monoclinic BaSrCdB2O6 (Cm) | WC (remark: doubtful: it includes the strain energy of another functional's geometry) | Ba2CdB2O6–Sr2CdB2O6 mixing energy (C2/m endmembers as reference): 8.985 meV atom⁻¹